formula  symmetry  method  density [g/cm³]  mean distance to the nearest neighbour [Å]  lattice constant a [Å]  lattice constant b [Å]  lattice constant c [Å]  mean distance from the Tl site to its 4 nearest neighbours [Å]
TlInS  Cmcm  DFT-r2SCAN  6.824  2.768  3.963  13.91  6.203  3.123